## (11-20) CoNiCu6 surface (P3m1), t_film = 5.0 Å
GGA-PBEsol results
average DOS within approximately ±0.2 eV of the Fermi level: 0.723 states/eV per atom
spin polarization near the Fermi level: -46.49 %
largest local magnetic moment (spin contribution): 1.846 Bohr magnetons